Simulation summary

With PET-OMAD-S+D3(BJ) (machine-learned potential), we obtain for ZrCdCSe (#156) a formation energy per atom of 0.2 eV/atom.
Calculations on a 2D form of Ge4SSeTe2 (+2% biaxial strain in its plane) with DFT (PBE) (remark: doubtful) yield an electron affinity χ of 3.9 eV.